Simulation summary

At the PBE level, scandium aluminate (ScAlO3) (space group R3c, #161) shows a bulk modulus of 178 GPa. In the lab, ScAlO3 (orthorhombic perovskite, Pnma) shows a bulk modulus of 232 GPa (298 K).